| Formula | Symmetry | Method | C33 [GPa] | C44 [GPa] | Poisson's ratio (Voigt–Reuss–Hill average) |
|---|---|---|---|---|---|
| Ti₄RuAlN₂ | P6̄m2, #187 | PBEsol | 378.0 | 24.15 | 0.344 |